DFT results

According to r2SCAN+rVV10//rev-vdW-DF2, MoO2Cl2 adsorbed on Mo(110) precovered with 8.0 Cl per nm² (1.12 nm² cell) (remark: a rough estimate, and no saddle; the path's top lies elsewhere) has a penetration energy of the molecule through the preadsorbed layer vs. gas phase of -0.01 eV. At the optB88-vdW//rev-vdW-DF2 level, SiH4 on N(CH3)2-covered C54 TiSi2(111) (Si-terminated, initially 3.7 N(CH3)2/nm²) (surface cell area 1.36 nm²) (remark: a rough estimate, and no saddle) shows a penetration energy of the molecule through the preadsorbed layer vs. gas phase of 0.10 eV.